Computed values

When an O atom (bonded to 1 In and 3 Ga; 3.13 Å from the defect) at an O vacancy (charge 0; the missing O was bonded to 1 In and 2 Ga; nearest metals Ga at 1.5 Å, In at 1.9 Å, Ga at 2.4 Å, Ga at 3.3 Å and Ga at 3.7 Å) in a-In–Ga–Zn–O with cation ratio In:Ga:Zn = 2:3:1 is calculated with LAK on r2SCAN geometries (remark: such values missed their lab check; a learned potential made the glass), the ¹⁷O quadrupolar coupling constant C_Q is -3.08 MHz.
When an O atom (bonded to 1 In and 3 Zn; 3.15 Å from the defect) at two interstitial H from a split H2 (charge 0; as one H on metal and a hydroxyl; the metals nearest to either H are Zn at 1.9 Å, In at 1.9 Å, Ga at 2.4 Å, In at 2.5 Å and Zn at 3.2 Å) in low-density a-InGaZnO4 (ρ = 4.75 g/cm³) is calculated with HSE06 on r2SCAN geometries (remark: such values missed their lab check; a learned potential made the glass), the ¹⁷O quadrupolar coupling constant C_Q is 1.78 MHz.
We ran HSE06 on r2SCAN geometries on an O atom (bonded to 3 Ga at 1.81 to 1.95 Å) in a-In–Ga–Zn–O with cation ratio In:Ga:Zn = 1:4:1 (defect-free, quenched sample 8) (remark: such values missed their lab check; a learned potential made the glass) and found that its ¹⁷O quadrupolar coupling constant C_Q is 5.08 MHz.
We ran HSE06 on r2SCAN geometries on an O atom (bonded to 2 In and 1 Ga at 1.83 to 2.13 Å) in a-In–Ga–Zn–O with cation ratio In:Ga:Zn = 3:2:1 (defect-free, quenched sample 7) (remark: such values missed their lab check; a learned potential made the glass) and found that its ¹⁷O quadrupolar coupling constant C_Q is 5.46 MHz.
When an O atom (bonded to 1 Ga and 2 Zn; 2.91 Å from the defect) at an O vacancy holding two H (charge +2; as one H on metal and a hydroxyl; the missing O was bonded to 1 Ga and 3 Zn; nearest metals Ga at 1.8 Å, Zn at 1.9 Å, Zn at 2.5 Å, Ga at 3.2 Å and Zn at 3.2 Å) in amorphous GaZnO_x (Ga/Zn = 1/5) is calculated with LAK on r2SCAN geometries (remark: such values missed their lab check; a learned potential made the glass), the ¹⁷O quadrupolar coupling constant C_Q is 3.38 MHz.
When an O atom (bonded to 3 Ga; 3.04 Å from the defect) at an O vacancy (charge 0; the missing O was bonded to 3 Ga; nearest metals Ga at 1.4 Å, Ga at 1.6 Å, Ga at 2.6 Å, Ga at 3.3 Å and Ga at 3.3 Å) in amorphous Ga-Zn oxide (Ga:Zn = 5:1) is calculated with r²SCAN (remark: such values missed their lab check; a learned potential made the glass; includes a lasting rearrangement of the glass), the ¹⁷O quadrupolar coupling constant C_Q is 5.86 MHz and the EFG asymmetry parameter η is 0.63.
We ran r²SCAN on an O atom (bonded to 1 In and 2 Zn; 3.35 Å from the defect) at an O vacancy holding two H (charge +2; as one H on metal and a hydroxyl; the missing O was bonded to 4 In; nearest metals In at 1.9 Å, In at 2.4 Å, In at 2.5 Å, In at 2.9 Å and Zn at 3.5 Å) in amorphous InZnO_x (In/Zn = 2/1) (remark: such values missed their lab check; a learned potential made the glass) and found that its ¹⁷O quadrupolar coupling constant C_Q is -1.96 MHz and its EFG asymmetry parameter η is 0.69.
We ran LAK on r2SCAN geometries on an O atom (bonded to 1 In and 3 Zn; 3.79 Å from the defect) at an O vacancy (charge 0; the missing O was bonded to 4 Zn; nearest metals Zn at 1.6 Å, Zn at 1.8 Å, Zn at 1.9 Å, Zn at 2.1 Å and Zn at 3.5 Å) in amorphous In-Zn oxide (In:Zn = 1:3) (remark: such values missed their lab check; a learned potential made the glass; the sign means little, as η is near 1) and found that its ¹⁷O quadrupolar coupling constant C_Q is -2.49 MHz.
When an O atom (bonded to 1 Ga and 2 Zn; 2.85 Å from the defect) at an O vacancy (charge 0; the missing O was bonded to 1 In, 1 Ga and 1 Zn; nearest metals Ga at 1.7 Å, Zn at 1.7 Å, In at 2.2 Å, In at 3.0 Å and Zn at 3.3 Å) in a-In–Ga–Zn–O with cation ratio In:Ga:Zn = 2:1:3 is calculated with LAK on r2SCAN geometries (remark: such values missed their lab check; a learned potential made the glass), the ¹⁷O quadrupolar coupling constant C_Q is -3.67 MHz.
When an O atom (bonded to 4 Zn; 3.25 Å from the defect) at interstitial H (charge +1; as a hydroxyl; nearest metals Ga at 2.4 Å, Zn at 2.5 Å, Zn at 2.6 Å, Zn at 2.8 Å and Ga at 2.9 Å) in amorphous GaZnO_x (Ga/Zn = 1/2) is calculated with LAK on r2SCAN geometries (remark: such values missed their lab check; a learned potential made the glass; includes a lasting rearrangement of the glass), the ¹⁷O quadrupolar coupling constant C_Q is 1.65 MHz.
When an O atom (bonded to 2 In and 1 Ga at 1.79 to 2.17 Å) (the lower in coupling of 2 such) in amorphous In-Ga oxide (In:Ga = 1:2) (defect-free, quenched sample 3) is calculated with r²SCAN (remark: such values missed their lab check; a learned potential made the glass), the ¹⁷O quadrupolar coupling constant C_Q is -3.70 MHz and the EFG asymmetry parameter η is 0.77.
We ran LAK on r2SCAN geometries on an O atom (bonded to 2 Ga and 1 Zn; 2.20 Å from the defect) at interstitial H (charge -1; as a hydroxyl; nearest metals Ga at 2.5 Å, Ga at 2.5 Å, Ga at 2.6 Å, Ga at 3.0 Å and Ga at 3.1 Å) in amorphous GaZnO_x (Ga/Zn = 2/1) (remark: such values missed their lab check; a learned potential made the glass; metals trap two of the electrons; includes a lasting rearrangement of the glass) and found that its ¹⁷O quadrupolar coupling constant C_Q is 5.29 MHz.
When an O atom (bonded to 1 In and 2 Ga; 2.93 Å from the defect) at an O vacancy (charge 0; the missing O was bonded to 1 In and 2 Ga; nearest metals Ga at 1.5 Å, In at 2.1 Å, Ga at 2.1 Å, In at 3.0 Å and In at 3.5 Å) in amorphous InGaO_x (In/Ga = 2/1) is calculated with LAK on r2SCAN geometries (remark: such values missed their lab check; a learned potential made the glass), the ¹⁷O quadrupolar coupling constant C_Q is 5.51 MHz.
We ran HSE06 on r2SCAN geometries on an O atom (bonded to 2 In and 2 Zn; 3.97 Å from the defect) at interstitial H (charge +1; as a hydroxyl; nearest metals Zn at 2.6 Å, In at 2.6 Å, In at 2.7 Å, In at 2.7 Å and In at 2.8 Å) in a-In–Ga–Zn–O with cation ratio In:Ga:Zn = 5:1:3 (remark: such values missed their lab check; a learned potential made the glass) and found that its ¹⁷O quadrupolar coupling constant C_Q is 2.63 MHz.
When an O atom (bonded to 2 Ga and 2 Zn at 1.90 to 2.00 Å) in amorphous GaZnO_x (Ga/Zn = 1/1) (defect-free, quenched sample 4) is calculated with r²SCAN (remark: such values missed their lab check; a learned potential made the glass), the ¹⁷O quadrupolar coupling constant C_Q is 1.63 MHz and the EFG asymmetry parameter η is 0.57.
When an O atom (bonded to 3 Ga; 2.66 Å from the defect) at interstitial H (charge -1; as H on metal; nearest metals Ga at 1.5 Å, Ga at 2.6 Å, Ga at 2.6 Å, Ga at 2.7 Å and Ga at 3.4 Å) in Ga2O3 in the amorphous state is calculated with r²SCAN (remark: such values missed their lab check; a learned potential made the glass; usually not the lowest form at this charge), the ¹⁷O quadrupolar coupling constant C_Q is 5.30 MHz and the EFG asymmetry parameter η is 0.35.